Simulation summary

Task: estimate the PET-OMat-S (machine-learned potential) result for Ag2CuSn in P3m1, no. 156.
Answer: elastic constant C44 11.00 GPa, Poisson's ratio (Hill average) 0.439, longitudinal speed of sound in a polycrystal 3.153 km/s, transverse speed of sound in a polycrystal 1.039 km/s and elastic Debye temperature 132.9 K

Q: What does MACE-MPA-0 (machine-learned potential) give for C3Nb2Ta in Immm, no. 71 ((100)-plane biaxial strain: -2.4%)?
A: The volume is 11.0 Å³/atom.

Q: What does PET-OMat-S (machine-learned potential) give for WZ AsIn?
A: The formation energy is -0.23 eV/atom.
When AsIn (F-43m) is measured, the formation enthalpy is -58.6 kJ/mol (298 K).

Task: estimate the PBE+D3(BJ) result for Se in Pm-3m, no. 221.
Answer: bulk modulus 79 GPa
Experimentally, Se (P3121) has a bulk modulus of 8.3 GPa (298 K).